Q: What does r²SCAN on r²SCAN+rVV10 geometries give for 2H-MoS₂ (space group P63/mmc) with V replacing 4.17% of the Mo atoms (7.7×10²⁰ cm⁻³) (bulk layered structure, periodically repeated neutral impurities, r2SCAN+rVV10 lattice of the pure host, spin-orbit coupling not included) (remark: not checked against measurements)?
A: The band velocity renormalization v/v_undoped at the Fermi surface (corrected for Brillouin-zone folding) is 0.95, the unfolded spectral weight at the Fermi level is 88 %, the V band character at EF is 9.4 % and the host band weight on the substitution site before doping (at the Fermi surface) is 2.9 %.

Q: What does TASK on r²SCAN geometries give for Si-doped InP (F-43m, 7.3×10²⁰ cm⁻³, 3.7% of P sites substituted) (periodic impurity array (q = 0), undoped r2SCAN+rVV10 latt. params., w/o SOC) (remark: not checked against measurements)?
A: The band velocity renormalization v/v_undoped at the Fermi surface (corrected for Brillouin-zone folding) is 0.98, the unfolded spectral weight at the Fermi level is 74 %, the Si band character at EF is 9.6 % and the host band weight on the substitution site before doping (at the Fermi surface) is 2.8 %.

Q: What does LAK on r²SCAN geometries give for GaAs (F-43m) with Si on 3.7% of the Ga sites (8.1×10²⁰ cm⁻³) (periodic array of neutral dopants, at the undoped r2SCAN lattice, no spin-orbit coupling) (remark: not checked against measurements)?
A: The band velocity renormalization v/v_undoped at the Fermi surface (corrected for Brillouin-zone folding) is 0.99, the unfolded spectral weight at the Fermi level is 79 %, the Si band character at EF is 8.8 % and the host band weight on the substitution site before doping (at the Fermi surface) is 2.3 %.

Q: What does r2SCAN give for InAs (F-43m) with Se on 1.56% of the As sites (2.8×10²⁰ cm⁻³) (periodic array of neutral dopants, at the undoped r2SCAN+rVV10 lattice, no spin-orbit coupling) (remark: not checked against measurements)?
A: The band velocity renormalization v/v_undoped at the Fermi surface (corrected for Brillouin-zone folding) is 0.99, the unfolded spectral weight at the Fermi level is 98 %, the Se band character at EF is 1.6 % and the host band weight on the substitution site before doping (at the Fermi surface) is 0.6 %.